Computed values

[r2SCAN meta-GGA] ordered Ga0.8Al0.2P0.4As0.6 in Imm2, -1.2% equibiaxial strain in (010): hole mass (harmonic mean over directions) = 0.213 m_e, median energy of the optical transitions = 4.739 eV, energy relative to the unstrained cell = 3.606 meV/atom, mean in-plane stress, positive in tension = -2.163 GPa